HfO2 (Pca21), Sc on Hf's site, charge 0, spin 1/2, about C1 symmetry, nucleus: O with 3 Hf at 2.03 to 2.21 Å, 2.59 Å from the atom with the most spin
functional: HSE
remark: a lower, rearranged state exists; the electron may be partly the host's own
net p spin on the atom (in its PAW sphere): 0.070 electrons